## non-crystalline HfO$_2$ carrying 6.7 OH per nm² of surface, Cl atom (bonded to In; accepting an H bond from O; one of 2 alike) of intact adsorbed InCl3, at a coverage of 0.84/nm²
HSE06 ΔSCF on r²SCAN+rVV10 geometries results
remark: its lab check passed, but had no case like this; one small patch, and a learned potential made the glass
core-level Cl 2p3/2 binding energy (from the vacuum level of the adsorbate-free surface, calibrated to one measured line): 203.20 eV